DFT results

At the r²SCAN+rVV10 level, Li2PaSe6Sn3 [C2/m, #12] shows a nearest neighbours (Li–Se) of 2.83 Å, a nearest neighbours (Pa–Se) of 2.85 Å and a nearest neighbours (Sn–Se) of 2.93 Å.
According to r²SCAN+U, FeO3S [Pnma, #62] has an electron mass (along c) of 4.1 m_e, an electron mass (along b) of 5.4 m_e and an electron mass (along a) of 12 m_e.
According to r²SCAN, Ca2MnP2 [Ibam, #72] has a mean Bader charge (Ca) of 1.43 e, a mean Bader charge (Mn) of 0.73 e and a mean Bader charge (P) of -1.80 e.
According to HSE06, B2Br8LiRb [R-3, #148] has a theoretical band gap of 6.0 eV.